First-principles data

Formula & Space group & Method & Result \\
\hline
RbCdScS3 & P21/m & r2SCAN+rVV10 & EFG Vzz (Sc) 1.59 ×10²¹ V/m²; Sc quadrupolar asymmetry parameter ηQ 0.85; absolute value of the nuclear quadrupole coupling constant of scandium 8.48 MHz; highest ν_NQR(Sc) 1.68 MHz \\
AlLa2Zn & P4/mmm, tetragonal & r2SCAN meta-GGA & EFG Vzz (La) -3.24 ×10²¹ V/m²; La quadrupolar asymmetry parameter ηQ 0.00; absolute value of the nuclear quadrupole coupling constant of lanthanum 16.2 MHz; highest ν_NQR(La) 3.46 MHz; EFG Vzz (Zn) 0.64 ×10²¹ V/m²; Zn quadrupolar asymmetry parameter ηQ 0.00 \\